Simulation summary

At the r2SCAN level, Li2Hf3N4 [R-3m] shows a volume per atom of 11 Å³/atom.